When an isolated system of one neutral beryllium atom and one neutral cesium atom (lowest electronic state found) is calculated with scalar-relativistic r2SCAN, the relative energy E_rel of the second-lowest vs. the lowest electronic configuration found at 0.2 Å is 0.49 eV, the relative energy E_rel of the second-lowest vs. the lowest electronic configuration found at 0.25 Å is 0.06 eV, the relative energy E_rel of the second-lowest vs. the lowest electronic configuration found at 0.3 Å is 0.60 eV, the relative energy E_rel of the second-lowest vs. the lowest electronic configuration found at 0.45 Å is 0.68 eV, the relative energy E_rel of the second-lowest vs. the lowest electronic configuration found at 0.5 Å is 0.23 eV and the relative energy E_rel of the second-lowest vs. the lowest electronic configuration found at 0.6 Å is 0.83 eV.